{"compound": "gas-phase Br/N(CH3)2 exchange between ScBr3 and Al(N(CH3)2)3 yielding Sc(N(CH3)2)Br2 and Al(N(CH3)2)2Br", "method": "ωB97X-D3(BJ)", "Sc-N distance (new bond in the first product) [Å]": 1.93, "Sc-N Mayer bond order (new bond in the first product)": 1.09, "Hirshfeld charge on the Sc in the first product [e]": 0.62, "Al-Br distance (new bond in the second product) [Å]": 2.26, "Al-Br Mayer bond order (new bond in the second product)": 1.12, "Hirshfeld charge on the Al in the second product [e]": 0.54}
{"compound": "gas-phase ligand transfer Sc(N(CH3)2)3 + Si2H6 -> ScH(N(CH3)2)2 + CH3N(CH3)SiH2SiH3", "method": "ωB97X-D3(BJ)", "Sc-N distance (reacting bond in the first reactant) [Å]": 2.00, "Sc-N Mayer bond order (reacting bond in the first reactant)": 0.88, "Hirshfeld charge on the Sc in the first reactant [e]": 0.68, "Si-H distance (reacting bond in the second reactant) [Å]": 1.49, "Si-H Mayer bond order (reacting bond in the second reactant)": 0.95, "Hirshfeld charge on the Si at the reaction site in the second reactant [e]": 0.2}
{"compound": "the second transition state in the aqueous cleavage of the Sc-N bond of Sc(OH)2(H2O)-NHSc(OH)2(H2O) (a cluster model of ScN) by HF with H3O⁺", "system": "3 further explicit waters, etchant at 1 mol/L, its parts already together, a path on which the metal first binds the new group; at this point: Sc-N breaks and H transfer", "method": "B3LYP-D4/C-PCM", "Sc-N distance (bond to the leaving group) [Å]": 2.711, "magnitude of the imaginary frequency [cm-1]": 843}
{"compound": "the first transition state in the aqueous cleavage of the Sc-N bond of Sc(OH)F(H2O)-NHSc(OH)2(H2O) (a cluster model of ScN) by H2O2 (keeping its O-O bond)", "system": "3 further explicit waters, etchant at 1 mol/L, a path on which the metal first binds the new group; at this point: Sc-O forms and H transfer", "method": "B3LYP-D4/C-PCM", "Sc-N distance (bond to the leaving group) [Å]": 2.162, "magnitude of the imaginary frequency [cm-1]": 110, "Sc-O distance (forming bond) [Å]": 2.712, "angle between the forming bond and the bond to the leaving group [degrees]": 73}
{"compound": "the product complex of the gas-phase silylation Sc(Me-amd)3 + SiH4 → Sc(Me-amd)2(SiH3) + HMe-amd", "system": "singlet; HMe-amd: N,N'-dimethylacetamidine, Me-amd: N,N'-dimethylacetamidinate", "method": "ωB97X-D3(BJ)", "Sc-N distance (bond that the reaction breaks) [Å]": 2.26, "Sc-N Mayer bond order (bond that the reaction breaks)": 0.34, "H-Si distance (bond that the reaction breaks) [Å]": 2.78, "H-Si Mayer bond order (bond that the reaction breaks)": 0.02, "Sc-Si distance (bond that the reaction forms) [Å]": 2.78, "Sc-Si Mayer bond order (bond that the reaction forms)": 0.75}
{"compound": "the second intermediate in the aqueous cleavage of the Sc-N bond of ScF2(H2O)-NHSc(OH)2(H2O) (a cluster model of ScN) by HF2⁻", "system": "3 further explicit waters, etchant at 1 mol/L, a path on which the metal first binds the new group; at this point: with the bond whole and a new group other than water on the metal", "method": "B3LYP-D4/C-PCM", "Sc-N distance (bond to the leaving group) [Å]": 2.207}
{"compound": "the gas-phase protolysis Sc(NH2)Br2 + NH3 → Sc(NH2)2Br + HBr", "method": "ωB97X-D3(BJ)", "Sc-N distance (new bond in the first product) [Å]": 1.97, "Sc-N Mayer bond order (new bond in the first product)": 1.06, "Hirshfeld charge on the Sc in the first product [e]": 0.71, "H-Br distance (new bond in the second product) [Å]": 1.42, "H-Br Mayer bond order (new bond in the second product)": 0.99}